compound  symmetry  system  theory  remark  m<sub>e</sub>* [mₑ]
orthorhombic ordered In<sub>0.5</sub>Ga<sub>0.5</sub>S<sub>0.5</sub>Te<sub>0.5</sub>  Pmn2<sub>1</sub>, #31  -3% [100] uniaxial strain  RPBE  doubtful  0.30
HfZr3O8  Amm2  -  PBEsol  -  0.79